compound, system, functional, remark, ¹⁷O quadrupole coupling C_Q (eQV_zz/h) [MHz], asymmetry ηQ of the quadrupole coupling tensor
amorphous InGaZnO4, "O atom (neighbours Ga at 1.84 Å (which has 4 O), Ga at 1.84 Å (4 O), Zn at 2.03 Å (4 O); 3.77 Å from the defect) at an O vacancy (charge 0; the missing O was bonded to 1 In and 2 Ga; nearest metals Ga at 1.9 Å, In at 2.2 Å, Ga at 3.0 Å, In at 3.0 Å and Zn at 3.5 Å)", HSE06 on r²SCAN geometries, such values missed their lab check; a learned potential made the glass; includes a lasting rearrangement of the glass, 5.52, 0.71